The (001) surface of RuNiGeSi (P21) (4.7 Å film) was studied in GGA-PBE (remark: doubtful: it includes the strain energy of another functional's geometry), where its surface energy equals 1.64 J/m². Within r²SCAN+rVV10, the anti-Ruddlesden–Popper Ca4As2O(100) surface (I4/mmm, no. 139) (slab thickness = 4.5 Å) is found to have a surface energy of 0.91 J/m².